DFT results

According to r2SCAN, AlN in P6₃mc (wurtzite, (11-22)[11-2-3] shear, all other stress components relaxed) has a strain normal to the plane (at 15.8% shear strain) of 0.5 % and a strain normal to the plane (at 17.5% shear strain) of 0.0 %.